A sheet of TiW3Te6S2 was studied in revPBE, where its density of states within about 0.4 eV of the Fermi level equals 0.456 states/eV per atom.